DFT results

Mg4Co2Pd5Sb4 (P-42m) was studied in DFT (r2SCAN), where its ΔH<sub>f</sub> equals -0.43 eV per atom.
Within r²SCAN+rVV10, TaFeRuAl (F-43m) is found to have a ΔH<sub>f</sub> of -0.53 eV per atom.